DFT (r2SCAN) gives interstitial C at the coincidence interface of NiAl(110) with bcc Ta(110) (area per solute 0.70 nm², surface cell ratio 2:3, relative rotation 0°, residual Ta strain 0.1% / 0.1%) (remark: not checked against measurements; an idealized interface, with no sites tried inside the Ta; the conductor would break within itself first) an E_seg,FS (interstitial site in bulk NiAl, solute on the NiAl fracture surface, negative if favourable) of -2.13 eV.
a collision-limit estimate on ωB97M-V//PBE0-D3(BJ) gives the gas-phase reaction TeF2 → TeF + F (remark: not checked against measurements; spin-orbit coupling is treated only roughly) a common logarithm of an upper bound on the high-pressure-limit rate constant in s⁻¹ at 200 °C of -23.1, a common logarithm of an upper bound on the high-pressure-limit rate constant in s⁻¹ at 300 °C of -16.2 and a common logarithm of an upper bound on the high-pressure-limit rate constant in s⁻¹ at 400 °C of -11.4.
r2SCAN+rVV10//rev-vdW-DF2 gives the reaction Co(iPr-amd)* → Co* + iPr-amd* on Co(0001) (iPr-amd: N,N'-diisopropylacetamidinate) (remark: the same calculation in rev-vdW-DF2 missed its lab check) a forward activation barrier from the adsorbed reactant of 0.55 eV.
transition-state theory on ωB97M(2)//PBE0-D3(BJ) predicts that the gas-phase reaction Sb(OiPr)3 + H2O → Sb(OH)(OiPr)2 + iPrOH (remark: not checked against measurements; the barrier from the reactants' complex may be much higher) has a common logarithm of the pseudo-unimolecular rate constant in s⁻¹ at 200 °C with the co-reactant at 100 Pa of -2.6, a common logarithm of the pseudo-unimolecular rate constant in s⁻¹ at 300 °C with the co-reactant at 100 Pa of -1.9 and a common logarithm of the pseudo-unimolecular rate constant in s⁻¹ at 400 °C with the co-reactant at 100 Pa of -1.3.
DFT (r2SCAN) predicts that a regular In-O bond near the interface of amorphous HfO2 on amorphous In3GaZn2O8 (2.3 Å into the amorphous In3GaZn2O8 from interface 1, total charge 0, reaction: among the atoms of In-O + HF, a step that breaks O-H and forms O-H) (remark: one path at one site in one model; not checked against measurements) has an initial-state energy relative to the isolated neutral site and gas-phase HF of -0.42 eV and an energy change from the isolated neutral site and gaseous HF to the final state of -0.03 eV.
DFT (PBEsol) gives WSi2 (I4/mmm) (C11b, [110](001) shear, all other σij = 0) (remark: the same calculation in r2SCAN missed its lab check) an ideal shear strength (first maximum of the true stress) of 37.3 GPa.
B2GP-PLYP-D3(BJ)//ωB97X-D3(BJ) gives gaseous GeH2(PMe3) (name: dihydrido(trimethylphosphine)germanium) (remark: not checked against measurements; the ion is at best metastable; a dipole-bound anion wouldn't show in this basis) an adiabatic EA (anion relaxes to weakly associated fragments) of -0.27 eV.
r2SCAN+rVV10//rev-vdW-DF2 gives bromine loss from adsorbed SiHBr (SiHBr* → SiH* + Br*) on the Si/Ti-terminated C54-TiSi2(131) slab with bulk axes a < b < c (remark: the same calculation in rev-vdW-DF2 missed its lab check) a forward activation barrier from the adsorbed reactant of 0.06 eV.
r2SCAN+rVV10 gives an unsupported 8-cation-layer (011) slab cleaved from ferroelectric o-HfO2 (Pca21) (polar c axis, 1 O adsorbed as peroxide per 37 Å² cell on each surface) (remark: not checked against measurements; it may have no barrier to the lower form; only metastable) an ECoN in cation layer 1 (numbered from the positive face of the polarization) of 5.9, an ECoN in cation layer 2 (numbered from the positive face of the polarization) of 7.2, an ECoN in cation layer 3 (numbered from the positive face of the polarization) of 6.6, an ECoN in cation layer 4 (numbered from the positive face of the polarization) of 6.4, an ECoN in cation layer 5 (numbered from the positive face of the polarization) of 6.4 and an ECoN in cation layer 6 (numbered from the positive face of the polarization) of 6.7.
DD-r2SCAN predicts that a lead substitutional on silicon (PbSi) in alpha-quartz SiO2 (M_tot = 1 μ_B at q = -1, M_tot = 0 μ_B at q = -2) (remark: other motions may carry the capture; one vibration describes it poorly; such barriers missed their lab check, and real ones can be far lower) has a Marcus barrier for electron capture in charge state -1 of 0.40 eV.
r2SCAN+rVV10//rev-vdW-DF2 predicts that the reaction Ru(CH2CHCH2)* → Ru(CH2CHCH)* + H* on Ru(0001) (remark: the same calculation in rev-vdW-DF2 missed its lab check) has a forward activation barrier from the adsorbed reactant of 0.30 eV.
B3LYP-D4/C-PCM predicts that the third transition state in the aqueous oxidation of the Ga-P bond of Ga(OH)2(H2O)-PH2 (a cluster model of GaP) by Cl2 (3 further explicit waters, etchant at 1 mol/L, multistep oxidation; at this point: Ga-Cl forms and P-Cl breaks) (remark: the vibrations don't confirm a saddle) has a gallium–phosphorus separation along the bond to the leaving group of 2.404 angstrom, an abs(ν_imag) of 29 cm-1, a gallium–chlorine separation along the forming bond of 2.972 angstrom and an entering group–reaction centre–leaving group angle of 57 °.
ωB97M-V/SMD//B3LYP-D4 with no outer waters predicts that aqueous [Pb(H2PO4)(H2O)4]⁺ (roughly square pyramidal, singlet, ligand bound by 1 phosphoryl O, protonated at phosphoryl O ×2; ligand, in any protonation state: phosphate) has an orbital energy of the HOMO of -10.685 eV, a lowest virtual orbital energy εL (possibly a diffuse state) of 0.587 eV, an implicit-solvent free energy of solvation of -370.7 kJ mol⁻¹ and a dipole moment (origin at the center of mass) of 7.83 D.
DFT (r2SCAN) gives an isolated 0.7 nm thick (110) slab of Ta (Im-3m) (3 atomic layers thick, top surface covered by an ordered nitrogen overlayer at 6.5 atoms nm⁻²) a DOS(EF) normalised by the number of atoms in the conductor of 1.14 states/(eV atom).
rev-vdW-DF2 gives the reaction Mo(C6H6)* → Mo(cyclo[CCHCHCHCHCH])* + H* on Si-terminated hexagonal MoSi2(10-11) (remark: this method puts whole depositions too far uphill) a ΔE of reaction with adsorbates at infinite separation of 0.30 eV.
DFT (r2SCAN) gives an O vacancy holding one H (charge 0; as H on metal; the missing O was bonded to 1 In and 2 Zn; nearest metals Zn at 1.8 Å, Zn at 2.2 Å, Zn at 2.8 Å, In at 3.0 Å and Zn at 3.3 Å) in In-Ga-Zn oxide (amorphous, 1:1:2 metal atomic ratio) (remark: not checked against measurements; a learned potential made the glass; it may ionize in a larger cell; this form is never the stable one in HSE06) an rms width of the whole ESR spectrum from In, Ga and H hyperfine coupling of 277.8 mT, an RMS field spread σB of the whole In, Ga and H EPR hyperfine pattern about its center of gravity (largest single-nucleus contribution excluded) of 109.0 mT and an unpaired-spin participation ratio relative to the cell size (about 160 atoms) of 0.060.